At the RPBE on r²SCAN+rVV10 geometries level, a short-circuited Mo(110)/Hf₀.₅Zr₀.₅O₂(001)/Mo(110) capacitor with a polar Pca2_1 film (8 cation planes thick, ordered alloy, bcc Mo strained to fit the film, abrupt single-domain model, polarization counted from cubic fluorite, with Ta in place of all the outermost cations and 1/2 O added for each outermost cation at its top interface, polarized toward the top interface) (remark: not checked against measurements) shows a change in electron barrier height at the top interface relative to the stoichiometric interface of -0.15 eV.